Simulation summary

Compound	Symmetry	Method	Compression modulus [GPa]
BaCa$_2$C$_3$N$_6$	C2/m	PET-OMAD-S (machine-learned potential)	62
Nb5MoCN5	P3m1	PBEsol	334
GeInSbSe	P3m1	rVV10	32
LuSc$_3$N$_4$	P4/mmm	r2SCAN	203
half-Heusler HfRhBi	-	LDA	151
In$_2$SSe$_2$	Cm	PBEsol	25
SbSe2S3F	P1	rVV10	18
BaSrCdSb2	Cm	PBEsol	33
ordered Cd$_{0.2}$Hg$_{0.8}$Se	I-4	PBEsol	52
ZnAl2HfO6	R3	PBEsol	193
HfZrGa	P6$_3$/mmc	HSE06	117
CdIrF6	R-3	PBEsol	24
lanthanum tungsten nitride	Cmcm	PBEsol	138
NbFe$_4$Pd	F-43m	MACE-MPA-0 (machine-learned potential)	188
CaPdF$_5$	C2/c	PBEsol	76
CsNaCdO$_2$	C2/m	MACE-MPA-0 (machine-learned potential)	37